Simulation summary

* ZnAl [I41md]: r²SCAN shear modulus μ 22 GPa, Young's modulus 61 GPa
* cubic TaNbWMo [F-43m]: r²SCAN density 13.74 g/cc, energy above the convex hull of competing phases 19 meV atom⁻¹, cohesion energy 7.11 eV per atom, DOS(E_F) 0.59 per eV per atom [expt.: TaNbWMo (bcc, Im-3m): density 13.75 g/cm³ (as-cast, near-equiatomic)]